- SrMgAu2Zn2 in P-3m1, trigonal: r2SCAN quadrupole coupling size (Mg) 3.43 MHz, highest NQR line (Mg) 1.03 MHz, field gradient Vzz (Zn) 6.14 ×10²¹ V/m², field gradient's asymmetry (Zn) 0.00, quadrupole coupling size (Zn) 18.1 MHz, highest NQR line (Zn) 5.44 MHz